Computed values

Task: estimate the HSE06 hybrid DFT result for Sr₄NpN₄ (space group C2/m).
Answer: calculated min. direct gap 0.67 eV

Q: What does r2SCAN meta-GGA give for Cu₉Ti₂O₆(B₂O₅)₂(BO₃)₂ (space group P1̄)?
A: The bulk/shear modulus ratio is 1.97, the longitudinal sound velocity is 5.30 km s⁻¹, the speed of sound (transverse waves) is 2.92 km s⁻¹, the v_m is 3.25 km s⁻¹, the T_D is 435 K and the amorphous limit of the lattice thermal conductivity is 1.3 W/(m·K).

Q: What does r²SCAN+rVV10 give for W₂MoTe₆ (space group P3m1)?
A: The average volume of tungsten atoms by Bader partitioning is 16.8 Å^3, the average volume of molybdenum atoms by Bader partitioning is 16.1 Å^3 and the average volume of tellurium atoms by Bader partitioning is 31.6 Å^3.

Task: estimate the HSE06 hybrid DFT result for Mg₂PaNpO₈ (space group Cmmm).
Answer: calculated electronic band gap 2.24 eV

Q: What does r2SCAN meta-GGA give for LaAuSn₂ (space group P2₁/m)?
A: The average interband dielectric loss factor ε″ over the 800–2500 nm band is 36.

Q: What does r2SCAN meta-GGA give for Zn3Ga (space group P21/m)?
A: The 450 nm reflectance is 80 %, the 550 nm reflectance is 76 %, the 633 nm reflectance is 76 % and the 650 nm reflectance is 76 %.

Q: What does r2SCAN meta-GGA give for CaYO₂(O₂) (space group Cm)?
A: The electron mass 2° off the a-axis is 2.0 m₀, the electron effective mass along b is 3.0 m₀ and the conduction-band effective mass at 2° from the normal to the (001) plane is 17 m₀.

Q: What does r²SCAN+rVV10 give for Ta₂PtS₆ (space group C2/m)?
A: The lightness in the CIE L*a*b* color space is 63, the colour parameter a* is -2, the colour coordinate b* is 0.00 and the CIELAB chroma C* is 2.

Task: estimate the r2SCAN meta-GGA result for Ta₂VB₂ (space group P4/mbm).
Answer: product of resistivity and electron mean free path along the least favourable axis 16.6 ×10⁻¹⁶ Ω m²

Q: What does r2SCAN meta-GGA give for La2Pd4AuAs3 (space group P-4m2)?
A: The product of resistivity and electron mean free path along the least favourable axis is 42.1 ×10⁻¹⁶ Ω m².

Task: estimate the r2SCAN meta-GGA result for LaNiCuAs₂ (space group I4̄m2).
Answer: electron occupation of the 5d subshell per lanthanum atom 2.2, electron occupation of the 4f subshell per lanthanum atom 0.2, E_F-referenced center of mass of the occupied La 4f partial DOS -1.88 eV, electron occupation of the 3d subshell per nickel atom 8.9, E_F-referenced center of mass of the occupied Ni 3d partial DOS -1.91 eV and electron occupation of the 3d subshell per copper atom 9.7

Q: What does r2SCAN meta-GGA give for orthorhombic In₂W₃O₁₂?
A: The effective mass of electrons is 7.40 m₀.